Calculated properties

Formula; Symmetry; Case; Method; Remark; Result
Zr2SO; P-6m2; -; optB88-vdW; -; volume 15.1 Å³/atom
orthorhombic ordered Ta0.5Nb0.5N; No. 25; m/n superlattice, m = 4, n = 4; PBE; -; "density 11.45 g/cm³; mean distance to the nearest neighbour 2.226 Å; lattice constant a 2.913 Å; lattice constant b 2.914 Å; lattice constant c 20.63 Å; mean distance from Nb to its 6 nearest neighbours 2.242 Å"
monoclinic ordered Sn0.25Ge0.75Se; No. 8; -; PET-OMat-S (machine-learned potential); -; "shear modulus (Hill average) 18.35 GPa; Young's modulus (Hill average) 46.26 GPa; highest zone-centre vibration of the computed cell 191.2 cm⁻¹; Poisson's ratio (Hill average) 0.261; longitudinal speed of sound in a polycrystal 3.239 km/s; transverse speed of sound in a polycrystal 1.843 km/s"
ZrTiSiGe; Pm; 1 + 1 superlattice; AM05; -; calculated band gap 0.00 eV
Bi2MnTe4; -; atomically thin sheet; vdW-DF-cx; doubtful: it includes the strain energy of another functional's geometry; formation energy -0.09 eV/atom
monoclinic Zn6SSe5; No. 8; -; LDA; -; electron effective mass 0.10 m_e
tetragonal Ru4NbTaTi2; No. 123; -; WC; doubtful: it includes the strain energy of another functional's geometry; formation energy -0.49 eV/atom
monoclinic SbAsSSeI2; No. 4; m/n superlattice, m = 2, n = 2; mBJ; doubtful; hole mass (harmonic mean over directions) 0.666 m_e
tetragonal Mg3AsP; No. 111; m/n superlattice, m = 2, n = 2; PBE; -; electron effective mass 0.12 m_e
GeS2; Ibam; -; r2SCAN+rVV10; -; hole mass (harmonic mean over directions) 1.846 m_e
monoclinic ordered In0.75Al0.25P; No. 8; -; PBEsol; -; hole mass (harmonic mean over directions) 0.199 m_e
indium monosulfide; -; atomically thin sheet, 2L, parallel orientation, S eclipsing S; PBE+D3(BJ); -; binding energy of the two layers 0.179 J/m²